| Compound | Symmetry | Theory | Remark | Result |
|---|---|---|---|---|
| Cs2ZnSi | Cmcm | DFT-r2SCAN | doubtful: it includes the strain energy of another functional's geometry | formation energy -0.08 eV/atom |
| monoclinic VHfSeTe3 | Pm | DFT-HSE06 | - | magnetic moment 0.25 μB/atom |